Calculated properties

compound; symmetry; system; functional; remark; result
non-crystalline In-Ga oxide of metal composition In:Ga = 2:1; -; "O atom (bonded to 3 In and 1 Ga; 2.90 Å from the defect) at an O vacancy holding two H (charge 0; as two H on metals; the missing O was bonded to 1 In and 2 Ga; nearest metals Ga at 2.0 Å, Ga at 2.1 Å, In at 2.4 Å, In at 2.9 Å and Ga at 3.6 Å)"; r²SCAN; "such values missed their lab check; a learned potential made the glass; the sign means little, as η is near 1"; "¹⁷O C_Q 3.34 MHz; EFG tensor asymmetry 0.90"
the reaction Ni(Me-amd)* → Ni(CH3NC(CH3)NCH2)* + H* on Ni/Si-terminated NiSi(010) (axes b < a < c); -; Me-amd: N,N'-dimethylacetamidinate; rev-vdW-DF2; this method missed its lab check; activation barrier relative to the adsorbed reactant 1.17 eV
bare wurtzite ZnO(10-10); -; ordered monolayer of the phosphonic acid C11H26NO3P (R-PO(OH)2 → RPO3H* + H*, R = 11-aminoundecyl, H* on a surface anion), 3.98 molecules per nm², 2 per cell; rev-vdW-DF2; "this kind of calculation missed its lab check; a proton has passed between the heads, so the equation gives their average form"; coating thickness t (highest atom of the surface before coating to highest atom of the monolayer, H ignored) 13.7 Å
monoclinic hafnium oxide; P2_1/c, no. 14; Ca_{Hf}-Si_{Hf}, charge -1, spin 1/2, about C1 symmetry, nucleus: Si with 5 O at 1.67 to 1.84 Å, part of the defect, 1.73 Å from the atom with the most spin; HSE06; this charge is never the stable one; "atomic spin population (Voronoi partitioning) -0.004 electrons; integrated s spin density inside the atomic PAW sphere -0.002 electrons; PAW-sphere p spin population of the atom -0.004 electrons; d-orbital spin population in the atom's PAW sphere 0.001 electrons"
bare amorphous Al2O3; -; ligand transfer O* + Hacnac → O-H* + acnac* (acnac = 4-iminopent-2-en-2-olate), which hands acnac to a top Al atom (originally bonded to 3 O), 1.11 nm² cell; ωB97M-V//r²SCAN+rVV10; "not checked against measurements; one patch of a glass that a learned potential made"; "activation energy Ea, referenced to the adsorbed state 0.32 eV; saddle-point energy relative to the separated reactants -1.86 eV; barrier height for the reverse reaction 0.64 eV; overall barrier height, max(Ej − Ei) for state j after state i 0.32 eV"
step in which adsorbed RhHF5 and adsorbed H react to give adsorbed RhF5 and adsorbed H2 on Rh(111); -; -; harmonic transition-state theory on r²SCAN+rVV10//rev-vdW-DF2; "the same calculation in rev-vdW-DF2 missed its lab check on barriers; the path's real top is probably higher; probably too high; only an estimate, as no saddle converged; the slab's lower magnetic state isn't used"; "log10 of the forward rate constant in s⁻¹ at 200 °C, per site at unit coverages 10.0; log10 of the forward rate constant in s⁻¹ at 300 °C, per site at unit coverages 11.3; log10 of the forward rate constant in s⁻¹ at 400 °C, per site at unit coverages 12.3; lg(k_rev/s⁻¹) at 300 °C, site-normalised, unit coverages 7.9"
β-Si3N4(0001) surface with 6.0 NH2/nm² and 6.0 NH/nm²; -; reaction N-H* + Si2H6 → N-SiH2(SiH3)* + H2 (first ligand exchange), lateral cell size 1.50 nm²; transition-state theory on rev-vdW-DF2//r²SCAN+rVV10; r2SCAN+rVV10 missed its lab check on barriers; "log10 of the barrier-crossing rate in s⁻¹ per vacant site from the gas phase at 100 °C and 1 Torr -12.0; log10 of the barrier-crossing rate in s⁻¹ per vacant site from the gas phase at 200 °C and 1 Torr -9.2; log10 of the barrier-crossing rate in s⁻¹ per vacant site from the gas phase at 300 °C and 1 Torr -7.3; log10 of the barrier-crossing rate in s⁻¹ per vacant site from the gas phase at 400 °C and 1 Torr -6.0; lg(k/s⁻¹) for passage over the barrier from the adsorbed state at 100 °C -4.5; lg(k/s⁻¹) for passage over the barrier from the adsorbed state at 200 °C -1.1"
non-crystalline In-Ga oxide of metal composition In:Ga = 3:1; -; "In atom (bonded to 4 O; to 5 O without the defect; 2.33 Å from the defect) at an O vacancy (charge +2; the missing O was bonded to 3 In and 1 Ga; nearest metals Ga at 2.0 Å, In at 2.3 Å, In at 2.7 Å, In at 2.8 Å and In at 3.1 Å)"; r²SCAN; "such values missed their lab check, which had only other elements; a learned potential made the glass"; "¹¹⁵In quadrupolar coupling constant C_Q 242 MHz; EFG tensor asymmetry 0.54"